{"compound": "hexagonal As1 Ba2 Li2 P1", "space_group": "P-6m2", "method": "DFT (PBEsol)", "remark": "doubtful", "electron effective mass m* [m₀]": 0.38}
{"compound": "tetragonal rutile SnO2", "system": "+1.5% equibiaxial strain in (100)", "method": "OFR2", "strain-induced change in total energy [meV atom⁻¹]": 4.324, "average in-plane stress (σ_xx + σ_yy)/2 (tensile > 0) [GPa]": 3.795}
{"compound": "Sr2SeH2", "space_group": "P-3m1", "method": "MACE-MPA-0 (machine-learned potential)", "compression modulus [GPa]": 43}
{"compound": "2H-WS2", "system": "+1.5% equibiaxial strain in (0001)", "method": "rev-vdW-DF2", "strain-induced change in total energy [meV atom⁻¹]": 6.642, "average in-plane stress (σ_xx + σ_yy)/2 (tensile > 0) [GPa]": 4.149}
{"compound": "monoclinic B3 Ni2 Pt1", "space_group": "C2/m", "method": "r2SCAN meta-GGA", "density of states N(E) averaged over approximately E_F ± 0.4 eV [states/eV per atom]": 0.233, "largest normal-mode wavenumber at the simulation cell's Brillouin-zone center [1/cm]": 771.9, "mixing energy relative to PtB and NiB in the R-3m structure [meV atom⁻¹]": -13.88}
{"compound": "Pd3CuAg2", "space_group": "P-3m1", "method": "HSE06 hybrid DFT", "computed energy gap [eV]": 0.00}
{"compound": "orthorhombic Ca2 Ge1 P2 Pd4 Si1", "space_group": "Amm2", "method": "BEEF-vdW", "density of states N(E) averaged over approximately E_F ± 0.2 eV [states/eV per atom]": 0.421}
{"compound": "tetragonal Al3 Co1 Ti2", "space_group": "P4/mmm", "method": "DFT-LDA", "density of states N(E) averaged over approximately E_F ± 0.2 eV [states/eV per atom]": 0.788}
{"compound": "cubic Cu1 Ge1 La2", "space_group": "Fm-3m", "method": "SevenNet-l3i5 (machine-learned potential)", "heat of formation [eV per atom]": -0.47}
{"compound": "orthorhombic Al1 In2 N4 Y1", "space_group": "Cmmm", "system": "fixed ScIn2AlN4 cell", "method": "HSE12s", "computed direct band gap [eV]": 2.154}
{"compound": "trigonal Br3 Cs1 K2", "space_group": "P-3m1", "method": "DFT (PBEsol)", "compression modulus [GPa]": 14}
{"compound": "NbW2Mo2C5", "space_group": "P3m1", "method": "OFR2", "computed energy gap [eV]": 0.00}
{"compound": "monoclinic Cd1 Mg1 S1 Te1", "space_group": "Pm", "system": "+1.8% [001]/[010] shear strain", "method": "evGW0@r²SCAN", "computed energy gap [eV]": 2.36}
{"compound": "tetragonal Ca2 Hf2 O7 Sr1", "space_group": "I4/mmm", "method": "HSE06 hybrid DFT", "V/N [A^3/atom]": 14.1}
{"compound": "8H-SiC", "space_group": "P63mc", "system": "at 2 GPa", "method": "optB88-vdW", "computed energy gap [eV]": 1.94, "lab value": "SiC (8H, P63mc) at ambient pressure: band gap 2.86 eV (indirect, exciton gap)"}
{"compound": "Mg2Hg2Se3Te", "space_group": "P3m1", "system": "-1% biaxial strain in the (0001) plane", "method": "DFT (PBEsol)", "remark": "without LO-TO splitting", "highest Γ-point phonon frequency [1/cm]": 306}